GGA-PBEsol gives the (110) surface plane of Ti-Cr-Co compound Ti₂CrCo [P4/mmm] (t_film = 8.4 Å) a surface energy of 2.5 J/m2.

GGA-PBEsol gives NaCu₄Se₂S₂ [P3m1] a density of states within about 0.4 eV of the Fermi level of 0.283 states/eV per atom.

GGA-PBEsol predicts that the (010) surface plane of indium gallium aluminum antimonide InGaAlSb₃ [Amm2] (t_film = 8.7 Å) has a mean distance to the nearest neighbour of 2.797 Å, a distance between the film's outermost nuclei of 6.526 Å and a shortest distance between two atoms of 2.704 Å.

HISS predicts that the (100) surface of V5W2Cr [I4/mmm] (10.6 Å film) (remark: doubtful: it includes the strain energy of another functional's geometry) has a surface energy of 3.2 J/m2.